Compound; Case; Theory; Remark; Result
interstitial F atom in the vicinity of the a-HfO2/a-In3GaZn2O8 interface; 0.6 Å into the amorphous HfO2 from interface 2, bonded to 1 Hf at charge +1, bonded to 2 Hf at charge -1, Fermi level at the VBM of amorphous In3GaZn2O8, against F2 molecules; r²SCAN; "one site in one model; not converged with the cell's size; not checked against measurements"; E_form(q = +1) -1.78 eV
amorphous HfO2 surface with 6.7 OH groups per nm²; "band of the Hf-O stretch of OH bonded to Hf (mixed with the bend of OH bonded to Hf; 2 modes per cell) at the reacting site before the step O-H* + HfCl4 → O-HfCl3* + HCl, simulation cell of 1.2 nm²"; rev-vdW-DF2; "such values missed their lab check in r2SCAN+rVV10; one small patch, and a learned potential made the glass"; intensity-weighted mean harmonic frequency 544 cm^-1